Calculated properties

Within r2SCAN+rVV10, N substituting for O (site 1 of 3) in Ca2Co3O8 [C2/m] (1 in 16) is found to have a DOS within ~0.4 eV of EF of 0.272 states/eV per atom, a DOS spin polarization near EF of -91.89 %, a total spin moment ms of the cell of 7 μ_B and a largest atomic spin magnetic moment of 0.899 μ_B.
Within rev-vdW-DF2, the point defect Mg_Cu^{0} (site 2 of 2) in Al1 Cu6 Mg1 [P-6m2, #187] (24 atoms/cell) is found to have a DOS within ~0.4 eV of EF of 0.298 states/eV per atom.
Within HSEsol, Al1 N1 Y3 [Cmcm, #63] is found to have a DOS within ~0.4 eV of EF of 0.554 states/eV per atom.
Within DFT-PBEsol, Mo substituting for Ti (site 2 of 3) in Ti4Pt3 [R-3] (1 in 16) is found to have a DOS within ~0.4 eV of EF of 0.930 states/eV per atom.
Nb substituting for Ta (site 1 of 3) in Ta3Si5C8 [P3m1] (11.1% Nb) was studied in DFT (LDA), where its DOS within ~0.4 eV of EF equals 0.321 states/eV per atom.
Within DFT-PBEsol, the point defect Al_Pd^{0} in Al1 Hf1 Ni1 Pd1 [P-6m2, #187] (32 atoms/cell) is found to have a DOS within ~0.4 eV of EF of 0.506 states/eV per atom.
Within HISS, the point defect v_Zn^{0} (site 1 of 2) in Cu2 Zn3 [Fdd2, #43] (30 atoms/cell) (remark: doubtful) is found to have a DOS within ~0.4 eV of EF of 0.158 states/eV per atom.
Within DFT-PBEsol, Ba1 In5 Pt1 [P4/mmm, #123] is found to have a DOS within ~0.4 eV of EF of 0.360 states/eV per atom.
W9NiSi6 [C2] was studied in r2SCAN+rVV10, where its DOS within ~0.4 eV of EF equals 0.450 states/eV per atom.
Cu2 Ge1 S3 [Imm2, #44] was studied in DFT-PBEsol, where its DOS within ~0.4 eV of EF equals 0.139 states/eV per atom.
Fe3 Ni5 Pd3 Pt1 [Pm, #6] was studied in DFT-r2SCAN, where its DOS within ~0.4 eV of EF equals 0.637 states/eV per atom, its DOS spin polarization near EF equals -55.36 % and its largest atomic spin magnetic moment equals 3.423 μ_B.
Within WC, Ca2 Ga1 In3 Pt2 [Cm, #8] is found to have a DOS within ~0.4 eV of EF of 0.410 states/eV per atom.
Co3 Pd2 Pt1 [P3m1, #156] was studied in DFT-r2SCAN, where its DOS within ~0.4 eV of EF equals 0.924 states/eV per atom, its DOS spin polarization near EF equals -65.85 % and its largest atomic spin magnetic moment equals 2.153 μ_B.
Within DFT-PBEsol, the point defect v_Al^{0} in Al1 O1 Zr6 [R-3, #148] (32 atoms/cell) is found to have a DOS within ~0.4 eV of EF of 1.030 states/eV per atom.
The point defect Li_Mg (next to 1 Cu, 9 Mg and 2 Y) in Cu1 Mg11 Y1 [C2/m, #12] (2.27% Li-doped) was studied in DFT (LDA) (remark: doubtful), where its DOS within ~0.4 eV of EF equals 0.503 states/eV per atom.
As substituting for Ge in WGe2 [I4/mmm] (1 in 18) was studied in DFT-r2SCAN, where its DOS within ~0.4 eV of EF equals 0.236 states/eV per atom.
Cr3Si-type Mo3Si was studied in DFT-PBEsol, where its DOS within ~0.4 eV of EF equals 0.483 states/eV per atom, its G_Hill equals 139.6 GPa, its E_Hill equals 356.9 GPa, its c11 equals 502.1 GPa, its c12 equals 151.6 GPa and its c44 equals 119.8 GPa. Experimentally, it has a Young's modulus of 295 GPa (A15), a C11 of 505 GPa (single crystal, nanoindentation) and a C44 of 130 GPa (single crystal, nanoindentation).
Within SCAN, the point defect Ga_i^{0} in Ba1 Ga1 [P63/mmc, #194] (24 atoms/cell) (remark: doubtful) is found to have a DOS within ~0.4 eV of EF of 0.745 states/eV per atom.
The point defect Ge_Hf^{0} in Ge1 Hf1 Rh1 [P31m, #157] (27 atoms/cell) was studied in DFT-r2SCAN, where its DOS within ~0.4 eV of EF equals 0.482 states/eV per atom.
The point defect W_Ta (site 1 of 2) in 4Hc-TaSe2 [P63mc, #186] (site fraction 1/12) was studied in rMS-RPBEl, where its DOS within ~0.4 eV of EF equals 0.629 states/eV per atom.
The point defect Cl_Te in Pt1 Te2 [P-3m1, #164] (site fraction 1/18) was studied in DFT-r2SCAN, where its DOS within ~0.4 eV of EF equals 0.378 states/eV per atom.
Within HISS, Cu10 Sn3 [P63/m, #176] is found to have a DOS within ~0.4 eV of EF of 0.164 states/eV per atom.
Al4 Ba2 Ga3 Zn1 [P-4m2, #115] was studied in DFT-PBEsol, where its DOS within ~0.4 eV of EF equals 0.297 states/eV per atom.
Within DFT-r2SCAN, C4 Hf1 Zr4 [I4/m, #87] is found to have a DOS within ~0.4 eV of EF of 0.268 states/eV per atom.